## stannite Cu2ZnSiTe4 (space group I-42m)
derived from a calculation of effective masses (r²SCAN on HSE06's structure, without spin-orbit coupling) results
complexity factor of the electrons: 2.2

## Cu1 Sc1 Te2 (space group P3m1)
derived from a calculation of effective masses (r²SCAN on HSE06's structure, without spin-orbit coupling) results
complexity factor of the electrons: 4.9

## geikielite (MgTiO3) (space group R-3)
derived from a calculation of effective masses (r²SCAN on HSE06's structure, without spin-orbit coupling) results
complexity factor of the electrons: 6.7

## rock-salt CaTe (space group Fm-3m)
derived from a calculation of effective masses (r²SCAN on HSE06's structure, without spin-orbit coupling) results
complexity factor of the electrons: 4.2

## K1 Sc1 Te2 (space group R-3m)
derived from a calculation of effective masses (r²SCAN on HSE06's structure, without spin-orbit coupling) results
complexity factor of the electrons: 5.0

## Ag1 Nb1 O3 (space group R-3)
derived from a calculation of effective masses (r²SCAN on PBE0's structure, without spin-orbit coupling) results
complexity factor of the electrons: 3.3